First-principles data

formula & space group & method & magnetic moment [μ_B/atom] \\
\hline
MnSnAs$_{2}$O$_{8}$ & C2/m & DFT-PBE & 0.4 \\